First-principles data

HSE06 on r²SCAN geometries run on amorphous InGaZnO4 quenched at 270 K/ps, O atom (bonded to 1 In, 1 Ga and 1 Zn at 1.82 to 2.04 Å), melt-quench model no. 3, without defects (remark: such values missed their lab check; a learned potential made the glass) finished: C_Q (e²qQ/h) of ¹⁷O = 6.06 MHz
r2SCAN meta-GGA run on amorphous 2:1:1 indium-gallium-zinc oxide, O atom (bonded to 1 In, 1 Ga and 2 Zn; 2.95 Å from the defect) at an O vacancy holding one H (charge -1; as H on metal; the missing O was bonded to 3 In and 1 Zn; nearest metals Zn at 1.9 Å, In at 2.2 Å, In at 2.2 Å, In at 2.8 Å and Zn at 3.5 Å) (remark: such values missed their lab check; a learned potential made the glass; it may ionize in a larger cell; metals trap two of the electrons, and in HSE06 such forms are almost never as stable as charge +1) finished: C_Q (e²qQ/h) of ¹⁷O = 2.66 MHz, electric field gradient asymmetry parameter = 0.49
r2SCAN meta-GGA run on amorphous 1:3:2 indium-gallium-zinc oxide, O atom (bonded to 1 In, 1 Ga and 1 Zn; 3.79 Å from the defect) at interstitial H (charge -1; as a hydroxyl; nearest metals Ga at 2.4 Å, Zn at 2.6 Å, In at 3.0 Å, Ga at 3.1 Å and Zn at 3.3 Å) (remark: such values missed their lab check; a learned potential made the glass; metals trap two of the electrons, and in HSE06 such forms are almost never as stable as charge +1; includes a lasting rearrangement of the glass) finished: C_Q (e²qQ/h) of ¹⁷O = 5.85 MHz, electric field gradient asymmetry parameter = 0.50
HSE06 on r²SCAN geometries run on amorphous 3:1:2 indium-gallium-zinc oxide, O atom (bonded to 2 Ga and 2 Zn; 3.18 Å from the defect) at an O vacancy (charge +2; the missing O was bonded to 2 In and 1 Ga; nearest metals Ga at 2.4 Å, In at 2.6 Å, Ga at 3.2 Å, In at 3.3 Å and Zn at 3.4 Å) (remark: such values missed their lab check; a learned potential made the glass) finished: C_Q (e²qQ/h) of ¹⁷O = -2.98 MHz